First-principles data

compound, space group, case, functional, half the trace of the surface stress tensor (tensile positive) [N/m]
ZrPdSb(210) slab, Pnma, "top layer Sb, then Zr", DFT-r2SCAN, 2.5
YZn3(101) slab, Pnma, "top layer Zn, then Y", DFT-r2SCAN, 0.6
Nb21S8(100) slab, I4/m, "top layer Nb, then S", DFT-r2SCAN, 1.1
La2Rh6B(110) slab, Fm-3m, "top layer half a layer of Rh, then La2Rh2B", DFT-r2SCAN, 1.7
Pd2ZrSn(110) slab, Fm-3m, "top layer Pd2ZrSn, then Pd2ZrSn", DFT-r2SCAN, 2.2
TaRu3(10-11) slab, R-3m, "top layer half a layer of Ru, then 2 Ru and TaRu", DFT-r2SCAN, 3.0
Y3Au2Al(100) slab, P4/mmm, "top layer half a layer of Au2Al, then 3 Y", DFT-r2SCAN, 0.4
YbCu4Cd(100) slab, F-43m, "top layer half a layer of Cd, then 2 Cu", DFT-r2SCAN, 0.5
Ca3AsBr3(110) slab, Pm-3m, "top layer half a layer of Ca2Br2, then CaAsBr", r²SCAN+rVV10, 0.4
EuCuP(10-12) slab, P63/mmc, "top layer CuP, then 2 Eu", DFT-r2SCAN, 0.2
MgTa2O6 (magnesium tantalate), P42/mnm, "(101) slab, top layer O, then half a layer of Mg and O", DFT-r2SCAN, 0.4
Cr3CAs(130) slab, Cmcm, "top layer As, then 3 Cr", DFT-r2SCAN, 2.1
ScInW2O8, P-3m1, "(01-12) surface, ending in O over O", r²SCAN+U, 0.2
FeGaAl(011) slab, Pmmm, "top layer half a layer of Fe, then GaAl", DFT-r2SCAN, -0.7
ThCr2Si2-type SrCo2P2(001) slab, -, "top layer half a layer of Sr, then P", DFT-r2SCAN, 1.2
CdC12N2H10Br2, P-1, "(1-11) surface, ending in 2 H over CdC12N2H6Br2", r²SCAN+rVV10, 0.2
Sc4Sb3Se(201) slab, Cmmm, "top layer Sc4Sb3Se, then Sc4Sb3Se", DFT-r2SCAN, 1.5
Mn5GaSe8(110) slab, F-43m, "top layer MnSe (out of MnSe2), then Se (out of MnSe2) and Mn3GaSe4", DFT-r2SCAN, 0.5
Sc3Rh4Cu(0001) slab, R-3m, "top layer half a layer of Cu, then Rh", DFT-r2SCAN, 0.5
rocksalt lutetium monoselenide(111) slab, Fm-3m, "top layer half a layer of Se, then Lu", DFT-r2SCAN, 1.8
yellow thallium iodide(001) slab, -, "top layer TlI, then TlI", r²SCAN+rVV10, 0.3
MgHg2CdTe4(102) slab, I-42m, "top layer MgHg2CdTe4, then MgHg2CdTe4", r²SCAN+rVV10, 0.3
Nb3VSe6(10-10) slab, P6322, "top layer half a layer of Nb2Se4, then Nb2VSe4", DFT-r2SCAN, 0.6
Ca5Si3(112) slab, I4/mcm, "top layer half a layer of Ca, then Ca", DFT-r2SCAN, 0.7
Zr3InN(010) slab, Cmcm, "top layer half a layer of In, then 2 Zr", DFT-r2SCAN, 2.5
LaScRh2Ga2(01-12) slab, P-3m1, "top layer Rh, then Ga", DFT-r2SCAN, 1.0
L21 Pd2HfAl(110) slab, -, "top layer Pd2HfAl, then Pd2HfAl", DFT-r2SCAN, 3.6
MgPd4Au3(114) slab, I4/mmm, "top layer MgPd4Au3, then MgPd4Au3", DFT-r2SCAN, 2.2
Gd3CoNi, C2/m, "(001) surface, ending in Gd over Gd and Co", DFT-r2SCAN, 0.4
Bi2SeS2, Immm, "(101) surface, ending in Bi over S", r²SCAN+rVV10, 0.1
CsCl-type ruthenium aluminide(110) slab, -, "top layer RuAl, then RuAl", DFT-r2SCAN, 3.3
LaMgRh, Pnma, "(101) surface, ending in Mg over Rh", DFT-r2SCAN, 0.8